First-principles data

We ran r2SCAN on CaPtGe [Pnma] and found that its theoretical density is 8.69 g/cc, its decomposition energy (negative if stable) is -19 meV/atom, its cohesive energy Ec is 4.86 eV per atom and its density of states at the Fermi energy is 0.41 per eV per atom.

We ran r²SCAN+rVV10 on La3HfBi5 [P63/mcm] and found that its theoretical density is 10.04 g/cc, its decomposition energy (negative if stable) is -50 meV/atom, its cohesive energy Ec is 4.56 eV per atom and its density of states at the Fermi energy is 0.34 per eV per atom.

We ran r2SCAN on Sn3CdCu2S8 [#166] (ISPIN = 1) and found that its theoretical density is 4.61 g/cc and its cohesive energy Ec is 3.52 eV per atom.

We ran r2SCAN on Zn2CdCaS4 [#121] and found that its theoretical density is 3.64 g/cc, its decomposition energy (negative if stable) is 132 meV/atom and its cohesive energy Ec is 3.40 eV per atom.

When FeCuBi2O6 [#14] is calculated with r²SCAN+U, the theoretical density is 8.97 g/cc and the decomposition energy (negative if stable) is 51 meV/atom.

We ran r2SCAN on Ca3Si2O7 [Ima2] and found that its theoretical density is 3.00 g/cc, its decomposition energy (negative if stable) is 1 meV/atom and its cohesive energy Ec is 6.26 eV per atom. In experiments on it, the density is 2.992 g/cm³ (kilchoanite).

When CuLaSe2 [#14] is calculated with r2SCAN, the theoretical density is 6.40 g/cc, the decomposition energy (negative if stable) is -17 meV/atom and the cohesive energy Ec is 4.76 eV per atom. Experimentally, it has a density of 6.65 g/cm³ (monoclinic, X-ray).

When Au4Mg2Ca [#139] is calculated with r2SCAN, the theoretical density is 10.62 g/cc, the decomposition energy (negative if stable) is 5 meV/atom, the cohesive energy Ec is 3.41 eV per atom and the density of states at the Fermi energy is 0.27 per eV per atom.

When AsI7 [#113] is calculated with r²SCAN+rVV10, the theoretical density is 4.10 g/cc and the cohesive energy Ec is 1.67 eV per atom.

We ran r2SCAN on cubic antiperovskite Li3OCl and found that its theoretical density is 2.10 g/cc, its decomposition energy (negative if stable) is 25 meV/atom and its cohesive energy Ec is 3.77 eV per atom.

When SnHf3C [#63] is calculated with PBEsol, the theoretical density is 12.43 g/cc, the decomposition energy (negative if stable) is -32 meV/atom and the density of states at the Fermi energy is 0.42 per eV per atom.

When Ni9O10 [#2] is calculated with r2SCAN, the theoretical density is 6.50 g/cc, the decomposition energy (negative if stable) is 34 meV/atom and the cohesive energy Ec is 4.83 eV per atom.